Calculated properties

GeSSe [Pc] by SevenNet-0 (machine-learned potential) (remark: doubtful: it relaxed to a cell whose proportions differ from the given one's by over 8%) -> atomic volume 27 Å³ per atom